compound	symmetry	system	functional	remark	ΔQ (+1/0) [amu^½ Å]	maximum ionic displacement between the +1 and 0 charge states [Å]
InGaZnO₄	P2/m	S_O center, cations ordered, O site, first shell of 1 Ga + 3 In with mean distance 2.15 Å, m_tot = 1 μB at q = +1 and 0 μB at q = 0, metastable (not lowest-energy) state at q = +1	HISS	one charge is never the lowest (negative U)	3.02	0.26